First-principles data

Task: estimate the DFT (r2SCAN) result for diffusion of the interstitial N along the (114)[1-10] symmetric tilt grain boundary in C11b WSi2 (remark: not checked against measurements).
Answer: segregation energy from the same defect in bulk WSi2 (negative if bound) -2.56 eV